First-principles data

| compound | functional | remark | log10 of the through-sheet barrier-crossing rate (s⁻¹ per pore, from the gas phase at 1 bar, 25 °C) | log10 of the through-sheet barrier-crossing rate (s⁻¹ per pore, from the gas phase at 1 bar, 400 °C) |
|---|---|---|---|---|
| single CH4 molecule on free-standing 1L h-BN with a triangular N-centred four-atom vacancy whose 6 edge atoms are replaced by O | transition-state theory on HSE06-D3(BJ) on r²SCAN+rVV10 geometries | not checked against measurements; rough, by a factor of ten or more; no tunnelling | -30.7 | -10.7 |